Simulation summary

Rh6LaSe8 in R-3, no. 148 by r2SCAN meta-GGA => average DOS within approximately ±0.4 eV of the Fermi level 0.423 states/eV per atom
NbSn5 in Pmma, neutral O interstitial, 24-atom cell by optB88-vdW => average DOS within approximately ±0.4 eV of the Fermi level 0.471 states/eV per atom
Sn4Au3CuSr2 in P1, no. 1 by WC => average DOS within approximately ±0.4 eV of the Fermi level 0.386 states/eV per atom
orthorhombic Al6Mn, Si-for-Al substitution (SiAl) (site 2 of 3), Si doping level: 2.78% by r2SCAN+rVV10 => average DOS within approximately ±0.4 eV of the Fermi level 0.302 states/eV per atom